crystal	space group	case	functional	magnetic moment [μ_B/atom]
GdHg (110)	No. 221	slab thickness = 15.7 Å	HSE06	3.92